Calculated properties

At the GGA-PBEsol level, Na5LiF6 [C2/m] shows a theoretical VBM–CBM gap of 6.16 eV.
At the RPBE level, ordered W0.75Mo0.25S0.75Se1.25 [#8] shows a theoretical VBM–CBM gap of 0.76 eV.